DFT results

crystal	symmetry	system	theory	remark	electron effective mass [m0]
Rb2TeCl4Br2	I4/mmm	-	r²SCAN	-	0.53
CaGa<sub>2</sub>SSe<sub>3</sub>	P1, No. 1	-	HSE06	-	0.26
CH<sub>6</sub>N<sub>4</sub>O<sub>4</sub>	P2<sub>1</sub>/c, No. 14	4 GPa	r2SCAN+D4	doubtful	3.93
CoRh3Bi4S4	R3	-	r²SCAN	doubtful	0.59
C<sub>8</sub>H<sub>4</sub>N<sub>2</sub>	P2<sub>1</sub>/c, No. 14	-	rVV10	-	2.39
barium orthothiosilicate (Ba<sub>2</sub>SiS<sub>4</sub>)	Ama2, No. 40	lattice parameters set to Sr<sub>2</sub>SiS<sub>4</sub> values	TM	-	0.91
SrScAgTe<sub>3</sub>	Cmcm, No. 63	-	PBEsol	doubtful: the gap is so narrow that the bands may be inverted	0.62
C2H12N12O4	C2/c	-	r2SCAN+D4	-	7.12